Calculations on Ce2SeF4 (R-3m) with PBEsol yield a ΔE_f of -3.44 eV per atom. With PET-OMAD-S+D3(BJ) (machine-learned potential), we obtain for CsBr (P63/mmc) a ΔE_f of -2.02 eV per atom. Experimentally, CsBr (Pm-3m) has a formation enthalpy of -405.8 kJ/mol (298 K).